Computed values

Within r2SCAN+rVV10, a Ta atom (in Cl3HOTa; bonded to O and 3 Cl, and to 2 O of the surface) of the adsorbed product of the step O-TaCl4* + H2O → O-TaCl3(OH)* + HCl (earlier: TaCl5 binds at O-H and loses Cl as HCl) on InGaZnO4 (amorphous, 6.9 surface OH per nm²) (coverage 0.86 per nm²) (remark: one small patch, and a learned potential made the glass; the surface is metastable, as it has a lower form; the product may have lower forms) is found to have a bond length d(Ta-O) of 1.89 Å, a shortest Ta–Cl bond length of 2.33 Å, a maximum Ta–Cl bond length of 2.47 Å, a d_min(Ta_ads–O_surf) of 1.82 Å, a Ta-O bond length to surface (max) of 2.18 Å and a height above the topmost non-hydrogen atom of the adsorbate-free surface of 0.8 Å.